r²SCAN+U gives Y2MnCrO6 (P2_1/c) a formation enthalpy of -3.1 eV atom⁻¹. DFT (r2SCAN) gives BiCuOSe (P4/nmm) a formation enthalpy of -0.7 eV atom⁻¹. DFT (r2SCAN) gives Dy3CuSiS7 (P6_3) a formation enthalpy of -1.8 eV atom⁻¹. r²SCAN+rVV10 predicts that Hg4TeSe3 (Pmn2_1) has a formation enthalpy of -0.2 eV atom⁻¹. r²SCAN+U predicts that vanadomalayaite (CaVSiO5) has a formation enthalpy of -3.1 eV atom⁻¹. DFT (r2SCAN) predicts that BiScO4 (P2/c) has a formation enthalpy of -2.1 eV atom⁻¹. r²SCAN+U gives Fe3BO6 (Pnma) a formation enthalpy of -1.9 eV atom⁻¹. DFT (r2SCAN) predicts that NaCaBe2(BO3)2F (Cc) has a formation enthalpy of -2.9 eV atom⁻¹. DFT (r2SCAN) predicts that NH4La(SO4)2 (P2_1/m) has a formation enthalpy of -1.7 eV atom⁻¹. DFT (r2SCAN) predicts that ZnAu2F8 (P2_1/c) has a formation enthalpy of -1.6 eV atom⁻¹. r²SCAN+rVV10 gives Y6NiBr10 (P-1) a formation enthalpy of -1.8 eV atom⁻¹. r²SCAN+rVV10 predicts that PrCoSi (P4/nmm) has a formation enthalpy of -0.6 eV atom⁻¹. DFT (r2SCAN) predicts that Ca2MgRuO6 (P2_1/c) has a formation enthalpy of -2.4 eV atom⁻¹. DFT (r2SCAN) predicts that KEuPdO3 (C2/m) has a formation enthalpy of -1.9 eV atom⁻¹. r²SCAN+rVV10 predicts that Ba2CaIn2P4 (C2/m) has a formation enthalpy of -1.0 eV atom⁻¹. DFT (r2SCAN) gives wurtzite BeTe (P6_3mc) a formation enthalpy of -0.5 eV atom⁻¹. DFT (r2SCAN) predicts that NASICON-type AgHf2(PO4)3 has a formation enthalpy of -2.8 eV atom⁻¹. r²SCAN+U predicts that SrLa3Mn3CrO12 (R3) has a formation enthalpy of -3.0 eV atom⁻¹. r²SCAN+U predicts that CrWF6 (R-3) has a formation enthalpy of -2.8 eV atom⁻¹. DFT (r2SCAN) predicts that KLi2BO3 (Pnma) has a formation enthalpy of -2.3 eV atom⁻¹. r²SCAN+U gives TiNbO4 (C2/m) a formation enthalpy of -3.1 eV atom⁻¹. DFT (r2SCAN) gives CuGe2P3 (Imm2) a formation enthalpy of -0.1 eV atom⁻¹. DFT (r2SCAN) gives YNbO4 (P2/c) a formation enthalpy of -3.5 eV atom⁻¹. DFT (r2SCAN) gives PbZrO4 (I4_1/a) a formation enthalpy of -2.3 eV atom⁻¹.